formula	space group	case	measured	method	result
ScTi3Sn7SbO16	C2/m	-	-	r2SCAN	crystal density 5.31 g cm⁻³; crystal binding energy relative to isolated atoms 5.40 eV/atom
AsCoGa	R-3m	-	-	PBEsol	bulk modulus B0 136 GPa
SeSn	Pnma	-	SeSn (orthorhombic distorted rock salt, Pnma): density 6.18 g/cm³ (300 K)	r2SCAN+rVV10	crystal density 5.86 g cm⁻³; ΔE vs. competing phases 26 meV per atom; crystal binding energy relative to isolated atoms 3.54 eV/atom
Al2Re3Si4	Fmmm	-	-	r2SCAN	crystal density 10.06 g cm⁻³; ΔE vs. competing phases 87 meV per atom; crystal binding energy relative to isolated atoms 5.78 eV/atom; density of states at the Fermi level 0.22 per eV per atom
ordered Ta0.5Nb0.5	P42/mmc	(001) facet	-	r2SCAN	specific surface energy 2.5 J m-2
O4PtZn2	Cm	-	-	r2SCAN	magnetic moment 0.0 μB/atom
SSi	Cmcm	-	-	HSE06 with spin-orbit coupling	difference between the direct and fundamental band gaps (HSE06+SOC) 0.12 eV; SOC-induced band gap narrowing (HSE06) 0.00 eV
CaIn2P2	R-3m	-	-	QSGW with the vertex	vertex-corrected QSGW band gap 1.47 eV; minimum direct band gap from QSGW with vertex corrections 1.61 eV
O11W4	P2/c	-	-	HSE06	theoretical bandgap 0.7 eV
RbTb2AsTe2	P-3m1	-	-	r2SCAN+rVV10	atomic volume 32 Å3/atom
Nb3C2S2	P-3m1	-	-	r2SCAN	atomic volume 15 Å3/atom
Ni2ZnGa	Fm-3m	-	-	r2SCAN	magnetic moment 0.0 μB/atom